DFT results

| compound | system | theory | remark | result |
|---|---|---|---|---|
| amorphous InGaZnO4 with 6.9 OH per nm² | Mo atom (in MoO2; bonded to 2 O, and to 2 O of the surface) of the adsorbed product of the step O-H* + O-MoO2Cl* → (O)2MoO2* + HCl (earlier: MoO2Cl2 binds at O-H and loses Cl as HCl), coverage 0.86 per nm² | PBEsol ΔSCF on r2SCAN+rVV10 geometries | its lab check passed, but had no case like this; one small patch, and a learned potential made the glass; the surface is metastable, as it has a lower form; its calibration, in a metal, may not carry over; the product may have lower forms; less sure, as electrons probably drifted into a level that the hole pulls down; functionals disagree widely; less sure for a transition metal in a compound | core-level Mo 3d5/2 binding energy (from the vacuum level of the adsorbate-free surface, calibrated to one measured line) 236.42 eV |
| amorphous SiO2 with 4.1 OH per nm² | reaction O-[C5H15N2Si]* + Hf(NMe2)4 → O-Hf(NMe2)3* + [C5H15N2Si]NMe2 (Hf(NMe2)4 = tetrakis(dimethylamido)hafnium) at a full inhibitor layer of tris(dimethylamino)(methyl)silane (bound by SiMe(NMe2)3 + H* → SiC5H15N2* + C2H7N; 1.4 per nm²), 1.45 nm² cell, gas at 10 Pa | transition-state theory on optB88-vdW//r2SCAN+rVV10 | not checked against measurements; from a constrained structure, not a true saddle; one patch of a glass that a learned potential made; the slab has a lower form; the true top may be higher; with estimated vibrations | log10 of the rate constant of the reaction from the adsorbed state in s⁻¹ (250 °C) -7.1 |